{"formula": "monoclinic Ba4GaNbO8", "sg": "P2_1/c", "xc": "DFT (r2SCAN)", "number of 4d electrons per niobium atom in filled states": 2.6, "centroid of the occupied Nb 4d PDOS (E_VBM = 0) [eV]": -3.09, "number of 2p electrons per oxygen atom in filled states": 5.2, "centroid of the occupied O 2p PDOS (E_VBM = 0) [eV]": -1.39}